Calculated properties

amorphous InGaZnO4, Ga atom (neighbours O at 1.83, 1.85, 1.86 and 1.92 Å; nearest metal Zn at 2.89 Å; 6.32 Å from the defect) at an O vacancy holding one H (charge 0; as H on metal; the missing O was bonded to 3 In and 1 Zn; nearest metals In at 2.1 Å, Zn at 2.3 Å, In at 2.5 Å, In at 2.8 Å and Ga at 3.0 Å) / r2SCAN (remark: a learned potential made the glass; this form is never the stable one in HSE06) / net s spin on the atom (in its PAW sphere): -0.002 electrons / net p spin on the atom (in its PAW sphere): -0.001 electrons / net d spin on the atom (in its PAW sphere): 0.006 electrons
O-Ru(CO)3(tmm·H)* on amorphous SiO2 (4.1 OH nm⁻²) formed by chemisorption of Ru(tmm)(CO)3 at a surface O-H site, reaction Ru(CO)3(tmm·H)* + H2 → RuH(CO)3(tmm·H)* + H* (with that H on an atom that held the fragment), 1.45 nm² cell / ωB97M-V//r2SCAN+rVV10 (remark: not checked against measurements; a product has no bond to the surface, and might desorb; one patch of a glass that a learned potential made; other bonds change too; the slab has a lower form) / reaction energy (from the separated reactants to the adsorbed products): -0.46 eV
elementary step CH2CHCH* → CH2CCH* + H* at the Al/Rh-terminated (110) surface of RhAl / rev-vdW-DF2 / C-H distance in the transition state (breaking bond): 1.49 Å / magnitude of the transition state's imaginary frequency (rigid slab): 1098 cm-1 / net Bader charge on the adsorbate in the transition state: -1.27 e / zero-point correction to the forward barrier: -0.16 eV
clean Pt(111), reaction MoCl5 → MoCl4* + Cl* at a full inhibitor layer of acetylacetone (enol) (bound by Hacac → C5H7O2* + ½ H2; 2.4 per nm²), less one molecule per cell,, 1.67 nm² cell / r2SCAN+rVV10 (remark: not checked against measurements) / transition-state energy (relative to the separated reactants): -2.84 eV / activation barrier (from the adsorbed state): 0.34 eV / shift of the transition-state energy by the inhibitor (inhibited less uninhibited surface, each at its best site): 0.27 eV / reaction energy (from the separated reactants to the adsorbed products): -3.11 eV
Fe–Ir pair (neutral atoms, isolated), lowest electronic state found, classical scattering by the repulsive part of the potential, by centre-of-mass energy / scalar-relativistic MP2 (remark: not checked against measurements; far from CCSD(T), as second order isn't enough) / momentum-transfer cross section (at 100 eV): 3.97 Å²
beta-silicon carbide, substitutional W impurity at the C site, charge +2, W relaxed off the site / PBEsol (remark: from a small supercell, whose images affect the defect strongly) / distance from W to Si (the 3 nearest Si among the neighbors of W and of its starting site): 2.28 Å / stretching force constant between W and Si (the 3 nearest Si among the neighbors of W and of its starting site): 18.5 eV/Å² / distance from W to C (the 3 nearest C among the neighbors of W and of its starting site): 2.33 Å / stretching force constant between W and C (the 3 nearest C among the neighbors of W and of its starting site): 5.5 eV/Å² / distance from W to Si (the 4th nearest Si among the neighbors of W and of its starting site): 2.69 Å / stretching force constant between W and Si (the 4th nearest Si among the neighbors of W and of its starting site): 3.9 eV/Å²
short-circuited W(111)/ZrO2(111)/W(111) capacitor with the film in the ferroelectric Pca2_1 phase, 6 cation planes thick, bcc W strained to fit the film, abrupt single-domain model, polarization counted from cubic fluorite / TASK on r2SCAN+rVV10 geometries (remark: the same calculation in HSE06 missed its lab check; the electrode is strained by up to 7.2%) / electron barrier (interface that the polarization points away from): 1.09 eV / electron barrier (interface that the polarization points toward): 1.26 eV / hole barrier (interface that the polarization points away from): 4.05 eV / hole barrier (interface that the polarization points toward): 3.88 eV
the reaction HCOOH* → CHOH* + O* on Mo(110) precovered with 5.3 Br per nm², 1.12 nm² cell / rev-vdW-DF2 (remark: this method missed its lab check on clean surfaces' barriers; the barrier may be too high, as the path starts above the reactants' lowest state; any barrier to entering the layer is left out) / energy of the transition state relative to the gas-phase reactant: -0.68 eV
CHCHCCCH2CHC on Ir(111) / r2SCAN+rVV10//rev-vdW-DF2 (remark: the same calculation in rev-vdW-DF2 missed its lab check) / formation energy (against CH4(g) and H2(g)): 6.70 eV
clean W(110), pentakis(dimethylamido)tantalum adsorbed, 1.13 nm² cell, gas at 10 Pa / transition-state theory on rev-vdW-DF2//r2SCAN+rVV10 (remark: this method missed its lab check on desorption; the adsorbed molecule has a nearly broken bond) / log10 of the equilibrium fractional coverage by the intact molecule, ignoring reactions (250 °C): 0.0
reactant complex of the gas-phase protolysis MoH2Cp2 + HCOOH → MoH(HCOO)Cp2 + H2, singlet / ωB97X-D3(BJ) / entropy at 298 K and 1 bar relative to the separated reactants: -151.4 J/(mol K) / total Hirshfeld charge on the first reactant's atoms: 0.08 e
zinc-blende GeSi (F-43m), interstitial N, ordered model, charge -1, no free-carrier scattering, 1e20 defects/cm³ / r2SCAN + T-matrix and Boltzmann transport (remark: this method missed its lab check on dopants that give free carriers; the real, disordered material conducts heat much less well) / lattice thermal conductivity at 300 K (with only the defect's force-constant change, as if it had no mass): 53.6 W/(m K)
Pd4S (P-421c), r2SCAN structure / PBEsol / ballistic conductance per area (across the (001) plane): 0.246 ×10¹⁵ S/m² / ballistic conductance per area (across the (100) plane): 0.375 ×10¹⁵ S/m² / ballistic conductance per area (across the (110) plane): 0.393 ×10¹⁵ S/m² / ballistic conductance per area (across the (101) plane): 0.345 ×10¹⁵ S/m² / ballistic conductance per area (across the (111) plane): 0.365 ×10¹⁵ S/m²
NH2/NH-terminated amorphous Si3N4 (4.3 NH2/nm², 4.3 NH/nm²), reaction N-H* + HfCl4 → N-HfCl3* + HCl at a full inhibitor layer of acetic acid (bound by AcOH + NH2* → C2H3O2* + NH3; 4.3 per nm²), 1.16 nm² cell, gas at 10 Pa / transition-state theory on HSE06-D3(BJ)//r2SCAN+rVV10 (remark: not checked against measurements; its edge-sharing tetrahedra may be unusually reactive; one patch of a glass that a learned potential made; the slab has a lower form; with estimated vibrations) / log10 of the net rate per site in s⁻¹, ignoring competing reactions (150 °C): -12.1 / log10 of the net rate per site in s⁻¹, ignoring competing reactions (250 °C): -7.2 / log10 of the net rate per site in s⁻¹, ignoring competing reactions (350 °C): -4.0
amorphous In-Ga-Zn oxide (In:Ga:Zn = 2:3:1), O atom (bonded to 1 In and 2 Ga; 2.92 Å from the defect) at an O vacancy (charge 0; the missing O was bonded to 1 In and 2 Ga; nearest metals Ga at 1.5 Å, Ga at 1.5 Å, In at 2.3 Å, Ga at 2.7 Å and Ga at 3.5 Å) / r2SCAN (remark: such values missed their lab check; a learned potential made the glass) / quadrupole coupling C_Q of ¹⁷O: 5.57 MHz / field-gradient asymmetry η: 0.27
m-HfO2 (010) slab in vacuum (P21/c, 7 cation layers), bare / one-shot HSE06 on r2SCAN+rVV10 orbitals and geometries (remark: not checked against measurements) / surface energy (mean of both faces): 1.47 J/m2 / energy relative to the bulk monoclinic (P21/c) phase: 344.6 meV per cation
OH neutral loss (Ge(OH)3⁻ → Ge(OH)2⁻, gas phase) / ωB97M-V//ωB97X-D3(BJ) (remark: not checked against measurements) / dissociation energy at 0 K: 4.50 eV
RuH(PF3)2* dissociation into RuH(PF3)* and PF3* on Ru(0001) / optB88-vdW//rev-vdW-DF2 (remark: the same calculation in rev-vdW-DF2 missed its lab check; a bond is so stretched that an adsorbate may be little more than its pieces; a ligand is bound by another atom than usual; the top lies below the separated reactants or products) / activation barrier from the adsorbed reactant: -0.01 eV
gas-phase dissociative ionization e⁻ + AlMeF2 → AlF2⁺ + CH3 + 2 e⁻ / B2GP-PLYP-D3(BJ)//ωB97X-D3(BJ) (remark: not checked against measurements) / thermochemical threshold energy at 0 K: 12.22 eV
the reaction CH2NH* → CH2* + NH* on Co/Si-terminated CoSi(100) / r2SCAN+rVV10//rev-vdW-DF2 (remark: the same calculation in rev-vdW-DF2 missed its lab check; the energy of spin polarization is rev-vdW-DF2's; the slab's lower magnetic state isn't used) / activation barrier from the adsorbed reactant: 1.52 eV / energy of the transition state relative to the gas-phase reactant: -0.72 eV
dissociation of surface-bound cyclo[CH(CH2CH3)CH2CH2CH2CH2] into cyclo[C(CH2CH3)CH2CH2CH2CH2]* and H* on NiSi2(111) terminated by Si / r2SCAN+rVV10//rev-vdW-DF2 (remark: the same calculation in rev-vdW-DF2 missed its lab check) / activation barrier from the adsorbed reactant: 1.54 eV / energy of the transition state relative to the gas-phase reactant: 1.00 eV
appearance of Cl⁺ from gaseous GeClI3 under electron impact (co-products: GeI3 + 2 e⁻) / ωB97M-V//ωB97X-D3(BJ) (remark: not checked against measurements) / thermochemical threshold energy at 0 K: 16.49 eV
normal Si-Si bond near the interface between Si(001) and SiO2, 0.2 Å into the amorphous SiO2 from interface 2, total charge 0, reaction: Si-Si + H2O → Si-OH + H-Si / RPBE + transition-state theory with a kT/h prefactor (remark: one path at one site in one model; the bonds that change differ from those named; an end point may not be fully relaxed; not checked against measurements) / log10 of the zero-point-corrected forward rate per second (at 125 °C): -14.7 / log10 of the zero-point-corrected forward rate per second (at 400 °C): -3.2 / log10 of the zero-point-corrected reverse rate per second (at 125 °C): -7.0 / log10 of the zero-point-corrected reverse rate per second (at 400 °C): 1.4
Te-substituted Ge (Fd-3m, dopant site fraction 3.12%, dopant density 1.4×10²¹ cm⁻³), periodic array of neutral dopants, at the undoped r2SCAN lattice, no spin-orbit coupling, conduction band edge taken at L / TASK on r2SCAN geometries (remark: not checked against measurements; the band edge that is followed isn't the host's outermost in this method) / calculated band gap of the undoped host: 0.785 eV
O vacancy close to the Ge(001)/GeO2 interface, 0.6 Å into the amorphous GeO2 from interface 1, total charge 0, reaction: Ge-Ge + HF → Ge-F + H-Ge / HISS (remark: one path at one site in one model; the bonds that change differ from those named; may include a change elsewhere in the stack; the products have a lower arrangement; not checked against measurements) / reverse barrier: 2.06 eV / reaction energy (final less initial state): -0.88 eV
Pca2₁ Hf0.5Zr0.5O2 with 3.12% Mg on cation sites, compensated by vacancies on 1.56% of O sites, (111) film at +3% biaxial strain, one quasi-random Zr16Hf15MgO63 cell, uniform polarization reversal with the polar and spacer layers swapping roles / PBEsol (remark: not checked against measurements) / energy of the reversed state relative to the start, with the dopants left in place: 9.0 meV per formula unit / spontaneous polarization (half the charge switched along c): 41.1 μC/cm²
amorphous In-Ga-Zn-O (In:Ga:Zn = 3:2:1), O atom (bonded to 1 In and 2 Ga; 3.62 Å from the defect) at an O vacancy holding two H (charge +2; as one H on metal and a hydroxyl; the missing O was bonded to 2 In and 1 Zn; nearest metals In at 1.9 Å, Zn at 2.3 Å, In at 2.6 Å, Ga at 2.9 Å and Ga at 3.3 Å) / r2SCAN (remark: such values missed their lab check; a learned potential made the glass) / quadrupole coupling C_Q of ¹⁷O: 5.49 MHz / field-gradient asymmetry η: 0.21
the midpoint of the slip by 1/6[11-2] on (111) in a random fcc Cu0.667Zn0.333 alloy, without segregation / r2SCAN (remark: not checked against measurements) / generalized stacking fault energy: 131 mJ/m²
germanium-I, interstitial O next to interstitial F, in its lowest form at each charge / HSE06 / lowest principal value of the elastic dipole (positive if it expands the crystal) (charge +1, Fermi level at the valence band top): 7.5 eV / middle principal value of the elastic dipole (positive if it expands the crystal) (charge +1, Fermi level at the valence band top): 12.2 eV / highest principal value of the elastic dipole (positive if it expands the crystal) (charge +1, Fermi level at the valence band top): 15.3 eV
zircon-type hafnium silicate, interstitial H next to interstitial H, in its lowest form at each charge / HSE06 (remark: not checked against measurements) / relaxation volume (charge -2, Fermi level at the valence band top): 4.8 Å³ / relaxation volume (charge -2, Fermi level at the conduction band bottom): -3.1 Å³ / slope of the formation energy with tensile biaxial strain in the (001) plane (charge -2, Fermi level at the valence band top): 38 meV/% / slope of the formation energy with tensile strain under uniaxial stress along [100] (charge -2, Fermi level at the valence band top): 18 meV/%
gas-phase reaction Al(CH3CH(CH3)O)Cl2 → Al(CH3)Cl2 + CH3CHO / rev-vdW-DF2//PBE0-D3(BJ) (remark: the same calculation in ωB97M-V missed its lab check on main-group barriers; the saddle lies below the separated products) / activation enthalpy at 298 K (one step): 125.5 kJ/mol
a-Al2O3 with OH coverage of 7.2 nm⁻², surface O atom (bonded to 3 Al; 3.0 Å below the adsorbate-free surface's top heavy atom) beside reacted HI (split into I (with no bond to the surface) and H (on O)), coverage 0.90 per nm² / r2SCAN+rVV10 (remark: one small patch, and a learned potential made the glass; the surface is metastable, as it has a lower form; other products may be lower) / shortest bond length O-Al: 1.75 Å / longest bond length O-Al: 1.87 Å